## Sr4CaO5 in I4/m
DFT (r2SCAN) results
c_v at 298 K: 0.471 J/g·K

## Ba2ScGaO5 in Imma
DFT (r2SCAN) results
remark: without LO-TO splitting
highest Γ-point phonon frequency: 811 1/cm

## Ba2NBr in R-3m
r²SCAN+rVV10 results
frequency of the highest phonon mode: 411 1/cm
highest LO phonon frequency at Γ: 411 1/cm
mean vibrational frequency: 125 1/cm
Θ_D from the first moment of the phonon DOS: 239 K
maximum phonon gap: 0 1/cm
energy of zero-point lattice vibrations: 23.2 meV atom⁻¹

## IrSiS in P2_1
DFT (r2SCAN) results
strongest infrared line wavenumber: 287 1/cm
absolute infrared intensity of the most intense band: 335 km/mol
summed IR intensity ΣI_IR: 1478 km/mol
maximum polar LO phonon wavenumber: 528 1/cm

## barium yttrium oxide in Cmcm, electrons as charge carriers
HSE06 with spin–orbit coupling results
Seebeck coefficient S at T = 600 K and doping concentration 1e+18 cm⁻³: -527 μV/K
Seebeck coefficient S at T = 600 K and doping concentration 1e+19 cm⁻³: -330 μV/K
Seebeck coefficient S at T = 600 K and doping concentration 1e+20 cm⁻³: -149 μV/K

## PrBi2O4Br in P4/mmm, holes
r²SCAN with spin–orbit coupling results
Seebeck coefficient S at T = 900 K and doping concentration 1e+18 cm⁻³: 750 μV/K
Seebeck coefficient S at T = 900 K and doping concentration 1e+19 cm⁻³: 552 μV/K
Seebeck coefficient S at T = 900 K and doping concentration 1e+20 cm⁻³: 356 μV/K
Seebeck coefficient S at T = 900 K and doping concentration 1e+21 cm⁻³: 171 μV/K

## ScIn2AlO6 in R3
DFT (r2SCAN) results
√⟨u²⟩ per Cartesian component for Sc at 298 K: 0.063 Å
√⟨u²⟩ per Cartesian component for In at 298 K: 0.062 Å
√⟨u²⟩ per Cartesian component for Al at 298 K: 0.062 Å
√⟨u²⟩ per Cartesian component for O at 298 K: 0.070 Å

## AgCdGaTe3 in Cm, electrons as charge carriers
r²SCAN with spin–orbit coupling results
remark: The undoped crystal's own electrons and holes change the coefficient by 10 μV/K or more up to 10¹⁸ per cm³ at 600 K and up to 10¹⁹ at 900 K, and the second set's often at heavier doping and lower temperature too. Those values hang on the gap, and on giving electrons and holes the same relaxation time. r2SCAN usually makes a gap too narrow. HSE06 gives these bands a gap of 0.61 eV
Seebeck coefficient S at T = 900 K and doping concentration 1e+18 cm⁻³: -123 μV/K
Seebeck coefficient S at T = 900 K and doping concentration 1e+19 cm⁻³: -211 μV/K
Seebeck coefficient S at T = 900 K and doping concentration 1e+20 cm⁻³: -169 μV/K

## HfSnO4 in Cmmm, at 300 K
DFT (r2SCAN) results
frequency at 50% cumulative lattice thermal conductivity for 100 nm grains: 119 1/cm
frequency at 90% cumulative lattice thermal conductivity for 100 nm grains: 275 1/cm

## P2Te2O9 in Cc, at 300 K
DFT (r2SCAN) results
third- to second-order force ratio F_3/F_2 in percent at classical thermal displacements: 13
four-phonon percentage of the total scattering rate of heat-carrying phonons: 19
wave-like tunneling share of κ_L in percent: 14

## β-lithium sulfate
DFT (r2SCAN) results
formation energy per atom: -2.04 eV per atom
lab value: formation enthalpy -1436 kJ/mol (monoclinic)

## YRh2B2C in I4/mmm
DFT (r2SCAN) results
room-temperature resistivity: 18.0 μΩ cm

## AgSbTeO6 in P-31c
DFT (r2SCAN) results
F_vib(50 K): 68 meV atom⁻¹
F_vib(100 K): 66 meV atom⁻¹
F_vib(200 K): 55 meV atom⁻¹
F_vib(298 K): 37 meV atom⁻¹
F_vib(600 K): -54 meV atom⁻¹
F_vib(1000 K): -228 meV atom⁻¹

## FeTiSbO6 in P4_2nm
r²SCAN+U results
average on-site IFC (Fe): 232 N/m
average on-site IFC (Ti): 301 N/m
average on-site IFC (Sb): 551 N/m
average on-site IFC (O): 227 N/m

## LaTiNbO6 in C2
hybrid DFT (HSE06) results
optical permittivity ε_opt: 4.42
refractive index n: 2.10
birefringence magnitude: 0.236
sub-bandgap reflectance: 0.126
electronic polarizability: 15.1 Å³ per formula unit

## lithium disilicate in Pbcn, 300 K
DFT (r2SCAN) results
median mean free path of heat carriers: 62 nm
thermal-conductivity-weighted median phonon group velocity: 4.1 km s⁻¹
κ-weighted median phonon relaxation time: 15 ps

## Ba3LaIrO6 in R-3c, 300 K
DFT (r2SCAN) results
frequency at 50% cumulative lattice thermal conductivity for 100 nm grains: 64 1/cm
frequency at 90% cumulative lattice thermal conductivity for 100 nm grains: 148 1/cm

## NaPF6 in Fm-3m, holes
r²SCAN with spin–orbit coupling results
remark: The holes are so heavy that they may hop rather than move in bands, which the calculation assumes
Seebeck coefficient S at T = 600 K and doping concentration 1e+18 cm⁻³: 902 μV/K
Seebeck coefficient S at T = 600 K and doping concentration 1e+19 cm⁻³: 704 μV/K
Seebeck coefficient S at T = 600 K and doping concentration 1e+20 cm⁻³: 505 μV/K
Seebeck coefficient S at T = 600 K and doping concentration 1e+21 cm⁻³: 306 μV/K

## CdInPS in R3m
HSE06 with spin–orbit coupling results
electrical conductivity per relaxation time σ/τ of the undoped material at 900 K: 0.00029 ×10¹⁸ per Ω m s

## Ruddlesden-Popper Ba2ZrO4 in I4/mmm, mobile holes (h⁺)
r²SCAN with spin–orbit coupling results
Seebeck coefficient S at T = 600 K and doping concentration 1e+18 cm⁻³: 789 μV/K
Seebeck coefficient S at T = 600 K and doping concentration 1e+19 cm⁻³: 591 μV/K
Seebeck coefficient S at T = 600 K and doping concentration 1e+20 cm⁻³: 393 μV/K
Seebeck coefficient S at T = 600 K and doping concentration 1e+21 cm⁻³: 200 μV/K

## RbEuSiS4 in P2_12_12_1, 300 K
r²SCAN+rVV10 results
ω at 50% κ_ph accumulation: 29 1/cm
ω at 90% κ_ph accumulation: 61 1/cm

## Na3FeF6 in P21/c
r²SCAN+U results
frequency of the highest phonon mode: 568 1/cm
highest LO phonon frequency at Γ: 568 1/cm
mean vibrational frequency: 250 1/cm
Θ_D from the first moment of the phonon DOS: 479 K
maximum phonon gap: 33 1/cm
energy of zero-point lattice vibrations: 46.4 meV atom⁻¹

## ZnCoTi(PO4)3 in R3c
r²SCAN+U results
c_v at 298 K: 0.648 J/g·K

## Rb2PbThSe4 in P2/m
r²SCAN+rVV10 results
√⟨u²⟩ per Cartesian component for Rb at 298 K: 0.138 Å
√⟨u²⟩ per Cartesian component for Pb at 298 K: 0.122 Å
√⟨u²⟩ per Cartesian component for Th at 298 K: 0.091 Å
√⟨u²⟩ per Cartesian component for Se at 298 K: 0.106 Å